DFT results

Sn<sub>3</sub>TlHf<sub>35</sub>GeC<sub>28</sub>Sb<sub>10</sub> (space group P3, trigonal) by r²SCAN => modulus of rigidity 52 GPa, Young's modulus 127 GPa
Re<sub>2</sub>O<sub>5</sub>F (space group P4/mmm, tetragonal) by r²SCAN => modulus of rigidity 112 GPa, Young's modulus 289 GPa
Al<sub>2</sub>Ni<sub>3</sub>Li<sub>2</sub> (space group I4/mmm, tetragonal) by r²SCAN => modulus of rigidity 35.5 GPa, Young's modulus 85.2 GPa
ZrP<sub>2</sub> (space group I4/mcm, tetragonal) by r²SCAN => modulus of rigidity 88 GPa, Young's modulus 217 GPa